Simulation summary

Mn22CoB6 (C2) / r2SCAN (remark: the magnetic order is undecided) / maximum atomic magnetic moment μ_max: 3.50 μB / saturation magnetic polarisation Js: 0.00 T / abs(P(EF)): 0.00 %